Computed values

Br2ClCu3 in #44 by r2SCAN+rVV10 => density ρ 5.09 g/cm³, formation energy with respect to competing phases 55 meV atom⁻¹, cohesive energy Ec 3.17 eV/atom
Ge2LaPt in #71 by r²SCAN => density ρ 9.52 g/cm³, formation energy with respect to competing phases 23 meV atom⁻¹, cohesive energy Ec 5.33 eV/atom, DOS at the Fermi level 0.30 per eV per atom
příbramite (copper antimony diselenide) by r²SCAN => density ρ 5.84 g/cm³, formation energy with respect to competing phases 85 meV atom⁻¹, cohesive energy Ec 3.04 eV/atom
BaBePH in P3m1 by r2SCAN+rVV10 => density ρ 4.30 g/cm³, cohesive energy Ec 3.83 eV/atom
V6C2N in P-31m by r²SCAN => density ρ 5.98 g/cm³, formation energy with respect to competing phases -2 meV atom⁻¹, cohesive energy Ec 6.09 eV/atom, DOS at the Fermi level 0.46 per eV per atom
Br6Li3Lu in #5 by r2SCAN+rVV10 => density ρ 4.47 g/cm³, formation energy with respect to competing phases 1 meV atom⁻¹, cohesive energy Ec 3.70 eV/atom
O2Pb3Se in #12 by r²SCAN => density ρ 7.34 g/cm³, formation energy with respect to competing phases 64 meV atom⁻¹, cohesive energy Ec 3.75 eV/atom
B4O5S in #1 by r2SCAN+rVV10 => density ρ 2.03 g/cm³, formation energy with respect to competing phases 78 meV atom⁻¹, cohesive energy Ec 6.41 eV/atom
AuCs2P2Pt4 in #65 by r2SCAN+rVV10 => density ρ 10.23 g/cm³, formation energy with respect to competing phases 32 meV atom⁻¹, cohesive energy Ec 4.60 eV/atom, DOS at the Fermi level 0.20 per eV per atom
Ba2O6RhTa in #164 by r²SCAN => density ρ 7.20 g/cm³, formation energy with respect to competing phases 139 meV atom⁻¹, cohesive energy Ec 6.07 eV/atom
Cu4KS3 in #123 by r²SCAN => density ρ 4.68 g/cm³, formation energy with respect to competing phases 3 meV atom⁻¹, cohesive energy Ec 3.68 eV/atom, DOS at the Fermi level 0.42 per eV per atom; vs measured: density = 4.565 g/cm³ (tetragonal, X-ray density)
Hf2N2Po in #11 by r2SCAN+rVV10 => density ρ 10.67 g/cm³, cohesive energy Ec 6.65 eV/atom
Cu3K3SSe2 in #59 by r2SCAN+rVV10 => density ρ 3.78 g/cm³, formation energy with respect to competing phases 51 meV atom⁻¹, cohesive energy Ec 3.41 eV/atom
Li4ZnS3 in Imm2 by r²SCAN => density ρ 2.32 g/cm³, formation energy with respect to competing phases 22 meV atom⁻¹, cohesive energy Ec 3.44 eV/atom
Be2IZr2 in #187 by GGA-PBE => density ρ 6.02 g/cm³, formation energy with respect to competing phases 46 meV atom⁻¹, cohesive energy Ec 4.57 eV/atom, DOS at the Fermi level 0.86 per eV per atom
NiO4Sr2 in #139 by r2SCAN+U => density ρ 5.48 g/cm³, DOS at the Fermi level 0.655 per eV per atom
Cu4Si4Zr3 in #71 by r²SCAN => density ρ 6.51 g/cm³, cohesive energy Ec 5.29 eV/atom, DOS at the Fermi level 0.436 per eV per atom
NaLiMoO4 in P4122 by r²SCAN => density ρ 3.76 g/cm³, cohesive energy Ec 5.07 eV/atom
BeBr3Cu in #21 by r2SCAN+rVV10 => density ρ 4.48 g/cm³, formation energy with respect to competing phases 29 meV atom⁻¹, cohesive energy Ec 3.29 eV/atom
ordered NaMg0.5Zn0.5H3 in #14 by r²SCAN => density ρ 2.30 g/cm³, cohesive energy Ec 2.11 eV/atom
Be4CsLaN4 in #125 by r2SCAN+rVV10 => density ρ 4.41 g/cm³, formation energy with respect to competing phases -24 meV atom⁻¹, cohesive energy Ec 5.17 eV/atom
Cl2Ga2O4Sn in #12 by r2SCAN+rVV10 => density ρ 4.24 g/cm³, formation energy with respect to competing phases 50 meV atom⁻¹, cohesive energy Ec 4.42 eV/atom
Al10Ge2Rb3Sr2 in #139 by r2SCAN+rVV10 => density ρ 2.83 g/cm³, formation energy with respect to competing phases 21 meV atom⁻¹, cohesive energy Ec 3.28 eV/atom, DOS at the Fermi level 0.28 per eV per atom
CaCdN in #129, spin polarization neglected by r2SCAN+rVV10 => density ρ 5.33 g/cm³, cohesive energy Ec 3.35 eV/atom, DOS at the Fermi level 0.415 per eV per atom